Calculated properties

formula, symmetry, functional, result
Sc8P3NSe4, #166, r²SCAN, mean interband ε2 from 800 to 2500 nm 7.7
LaSnF7, #4, r²SCAN, nearest neighbours (Sn–F) 1.96 Å; nearest neighbours (La–F) 2.31 Å
Ba7In3N2, Cmmm, r²SCAN, mean Bader basin volume (Ba) 31.2 Å³; mean Bader basin volume (In) 53.9 Å³; mean Bader basin volume (N) 20.1 Å³
Ca2IrCuAl4, #38, r²SCAN, width of hyperbolic range 0.00 eV; mean interband ε2 from 800 to 2500 nm 38
Sc3MoRu4, #166, r²SCAN, absorption of a small sphere in water (400 to 700 nm) 9.3 μm²/μm³; absorption of a small sphere in water (700 to 1350 nm) 3.0 μm²/μm³
Ca2RuGa3, P63/mmc, r²SCAN, states at the Fermi level 0.54 per eV per atom
CaS2O3·6H2O, #2, r2SCAN+rVV10 shifted to the HSE06 gap, refractive index at 589 nm (at 41° from b) 1.61; refractive index at 589 nm (at 31° from a) 1.63; refractive index at 589 nm (at 40° from c) 1.69
SrY2CrN4, #63, r²SCAN, mean Bader basin volume (Sr) 17.8 Å³; mean Bader basin volume (Y) 13.1 Å³; mean Bader basin volume (Cr) 8.8 Å³; mean Bader basin volume (N) 16.4 Å³
Cs4NpF10, I4/m, r²SCAN, calculated least direct gap 0.40 eV; calculated band gap with spin-orbit coupling 0.30 eV
Pd4CuAg4, #139, r²SCAN, quadrupole coupling size (Cu) 7.63 MHz; highest NQR line (Cu) 3.82 MHz; field gradient Vzz (Ag) 2.22 ×10²¹ V/m²; field gradient's asymmetry (Ag) 0.93
CuMg30VO32, Pmmm, HSE06, calculated band gap 2.13 eV
Tl2UO4, I4/mmm, HSE06, calculated band gap 3.06 eV
ZrPdPt4, #63, r²SCAN, colour CIELAB (L*) 80; colour CIELAB (a*) 1; colour CIELAB (b*) 0.00; colour CIELAB (C*) 1
MnCoCuGa, #216, r²SCAN, states at the Fermi level 0.39 per eV per atom
Mo2Fe3Ni, #194, r²SCAN, colour CIELAB (L*) 84; colour CIELAB (a*) 0.00; colour CIELAB (b*) 1; colour CIELAB (C*) 1
Pd2CuAl, #225, r²SCAN, states at the Fermi level 0.39 per eV per atom